## c-In2O3, Mo incorporated on the In sublattice (Mo(In)), charge +1, spin 1, on the In site with 6 O at a mean 2.19 Å, about C2 symmetry, nucleus: Mo with 6 O at 2.01 to 2.16 Å, part of the defect and with the most spin
HSE06 results
atomic spin population (Voronoi partitioning): 1.623 electrons
Ns↑ − Ns↓ in the atom's PAW sphere: 0.007 electrons
integrated d spin density inside the atomic PAW sphere: 1.479 electrons
f component of the site's PAW-sphere spin magnetisation: 0.001 electrons

## amorphous gallium zinc oxide with an atomic Ga:Zn ratio of 2:1, O atom (bonded to 2 Ga and 1 Zn; 3.32 Å from the defect) at an O vacancy (charge +2; the missing O was bonded to 3 Ga; nearest metals Ga at 2.5 Å, Ga at 3.3 Å, Zn at 3.3 Å, Zn at 3.4 Å and Ga at 3.5 Å)
r2SCAN results
remark: such values missed their lab check; a learned potential made the glass; includes a lasting rearrangement of the glass
¹⁷O quadrupole coupling constant (C_Q): -5.47 MHz
quadrupolar asymmetry parameter ηQ: 0.82

## zinc-blende InP (F-43m), Mg on In's site next to a vacancy of P, charge +1, spin 1/2, about C3v symmetry, nucleus: In with 4 P at 2.55 to 2.59 Å, 4.03 Å from the atom with the most spin, mean of 3 alike
DD-PBE0 on HSE06 geometries results
remark: this charge is never the stable one; the isotropic part lacks core polarization
Fermi contact hyperfine parameter a of ¹¹⁵In: 29.1 MHz
axial hyperfine parameter b for indium-115 (with A∥ = a + 2b): 2.84 MHz

## sinoite (Si2N2O), Mn incorporated on the Si sublattice (Mn(Si)), charge -2, spin 5/2, about C1 symmetry, nucleus: Si with 1 O at 1.64 Å and 3 N at 1.65 to 1.75 Å, 3.07 Å from the atom with the most spin
DD-PBE0 on HSE06 geometries results
atomic spin population (Voronoi partitioning): 0.011 electrons

## pre-reactive complex for the oxidative addition reaction Rh(CH2CHCH2)(CO) + SiH2Cl2 → Rh(CH2CHCH2)(SiH2Cl)Cl(CO) in the gas phase, singlet spin state
PBE0-D3(BJ)//ωB97X-D3(BJ) results
remark: not checked against measurements
enthalpy change from the free reactants at 298 K: -145.9 kJ mol⁻¹

## the reaction CoCp2(g) + 5/7 (CH3)3CNH2(g) → Co(s) + 15/7 CpH(g) + 5/7 CH3C(CH2)NH2(g)
optB88-vdW//rev-vdW-DF2 results
remark: this method missed its lab check, putting depositions too far uphill
ZPE-uncorrected reaction energy (electronic energies only): 0.90 eV
reaction Gibbs energy at 200 °C with all gaseous species at partial pressures of 1 bar: -0.09 eV
reaction Gibbs energy at 300 °C with all gaseous species at partial pressures of 1 bar: -0.28 eV
reaction Gibbs energy at 400 °C with all gaseous species at partial pressures of 1 bar: -0.46 eV

## polar o-phase (Pca21) HfO2 (010) film with 6 layers of metal ions and vacuum on both sides, polar axis c, 2×1 cell, bare, doped with 1 La for Hf and 1 interstitial H per 53 Å² cell, dopants in the second cation layer at the face with the higher vacuum level before doping
r2SCAN+rVV10 results
remark: not checked against measurements
mean La ECoN: 6.5
average La bond length: 2.419 Å
average Bader charge on the lanthanum atoms: 2.17 e
smallest La-to-H distance r_min: 3.06 Å
mean bond-vector change far from the dopant atoms: 0.02 Å

## amorphous SiO2 with surface trimethylsilyloxy (2.1 nm⁻²) and OH (2.1 nm⁻²) species, band of the bend of OH bonded to Si (mixed with the Si-O stretch of OH bonded to Si; motion of the slab's own bonds; one mode per cell), cell covering 1.5 square nanometres
r2SCAN+rVV10 results
remark: such values missed their lab check in r2SCAN+rVV10; one small patch, and a learned potential made the glass
wave number (harmonic): 980 1/cm